First-principles data

compound & symmetry & system & functional & remark & thermopower S with 1e+18 carriers/cm³ at 300 K [uV/K] & thermopower S with 1e+19 carriers/cm³ at 300 K [uV/K] & thermopower S with 1e+20 carriers/cm³ at 300 K [uV/K] & thermopower S with 1e+21 carriers/cm³ at 300 K [uV/K] \\
\hline
CaAl2Si2-type BaMg2As2 & - & p-type conduction & HSE06 with spin–orbit coupling & - & 473 & 284 & 126 & 45 \\
SrTiGe2O7 & C2 & electrons & r²SCAN with spin–orbit coupling & The electrons are so heavy that they may hop rather than move in bands, which the calculation assumes & -760 & -562 & -364 & -170 \\
NaAlP2O7 & P21/c & p-type conduction & r²SCAN with spin–orbit coupling & - & 682 & 484 & 286 & 97 \\
Rb3CuO2 & P21/c & conduction electrons & HSE06 with spin–orbit coupling & - & -449 & -255 & -92 & -14 \\